First-principles data

Calculations on the point defect P_O in ZnGaInO4 (P2/m) (Ga and Zn ordered in rows, charge +2, spin 1/2, on the O site with 2 Ga and 2 Zn at a mean 2.03 Å, about C1 symmetry, nucleus: Zn with 3 O at 1.83 to 1.99 Å and 1 P at 2.30 Å, 2.3 Å from the atom with the most spin) with r2SCAN on HSE06 geometries (remark: this charge is never the stable one) yield a CQ(⁶⁷Zn) of -43.4 MHz and a net spin within the atom's Voronoi cell of 0.116 electrons.
With r2SCAN on HSE06 geometries, we obtain for the point defect Sb_Zn in wurtzite ZnO (P6_3mc) (charge +2, spin 1/2, about C3v symmetry, nucleus: Zn with 4 O at 1.93 to 2.09 Å, 3.35 Å from the atom with the most spin, mean of 3 alike) (remark: this charge is never the stable one) a CQ(⁶⁷Zn) of 22.5 MHz and a net spin within the atom's Voronoi cell of 0.003 electrons.